Simulation summary

| formula | symmetry | case | theory | result |
|---|---|---|---|---|
| Cs4TiGeCl12 | R-3m | neutral Cl vacancy (next to 1 Ti), 36-atom cell | HSE | calculated largest gap near EF 2.010 eV; calculated electronic gap between occupied and empty levels 0.144 eV; net spin magnetic moment per cell 1 Bohr magnetons; largest local spin magnetic moment μ_spin 0.897 Bohr magnetons |
| Ge3Si4 | Cm | - | DFT-LDA | calculated largest gap near EF 0.247 eV; calculated electronic gap between occupied and empty levels 0.247 eV |